Calculated properties

r2SCAN gives Mg3Rh2Ag (space group Cmmm) a NN Mg–Rh separation of 2.66 Å and a NN Mg–Ag separation of 2.73 Å.
r2SCAN predicts that tetragonal SrGd2PdO5 (space group P4/mbm, #127) has a NN Pd–O separation of 1.98 Å, a NN Gd–O separation of 2.22 Å and a NN Sr–O separation of 2.90 Å.
r2SCAN gives Mg2MnNbN4 (space group P2/m) a NN Mn–N separation of 2.03 Å, a NN Nb–N separation of 2.07 Å and a NN Mg–N separation of 2.17 Å.
r2SCAN predicts that orthorhombic LaMo2B6 (space group Immm, #71) has a nearest-neighbour spacing d(B–B) of 1.78 Å, a NN Mo–B separation of 2.26 Å and a NN La–B separation of 2.91 Å.
r2SCAN+rVV10 predicts that orthorhombic C12H14N4O4 (space group Fdd2, #43) has a NN H–O separation of 0.98 Å, a NN H–N separation of 1.04 Å, a NN C–H separation of 1.08 Å, a NN C–O separation of 1.23 Å, a NN C–N separation of 1.34 Å and a nearest-neighbour spacing d(C–C) of 1.39 Å.
r2SCAN predicts that rhombohedral BaIr3Si7 (space group R-3c, #167) has a NN Ir–Si separation of 2.45 Å and a NN Ba–Ir separation of 3.16 Å.
r2SCAN predicts that monoclinic BaNiAu11 (space group C2/m, #12) has a NN Ni–Au separation of 2.70 Å, a nearest-neighbour spacing d(Au–Au) of 2.75 Å and a NN Ba–Au separation of 3.30 Å.
r2SCAN gives monoclinic Y6Ge2Se3S (space group C2/m, #12) a NN Y–Ge separation of 2.79 Å, a NN Y–S separation of 2.85 Å and a NN Y–Se separation of 2.94 Å.
r2SCAN gives Pd6Ge2As (space group P-62m) a NN Pd–Ge separation of 2.47 Å and a NN Pd–As separation of 2.53 Å.
r2SCAN predicts that tetragonal Hf3CoNi2 (space group P4/mmm, #123) has a NN Hf–Ni separation of 2.73 Å and a NN Hf–Co separation of 2.74 Å.
r2SCAN+rVV10 gives SrAgVTe3 (space group P21/m) a NN Ag–Te separation of 2.74 Å, a NN V–Te separation of 2.81 Å and a NN Sr–Te separation of 3.29 Å.
r2SCAN predicts that hexagonal BaRh6Ge3Si (space group P-6m2, #187) has a NN Rh–Si separation of 2.46 Å, a NN Rh–Ge separation of 2.55 Å and a NN Ba–Ge separation of 3.19 Å.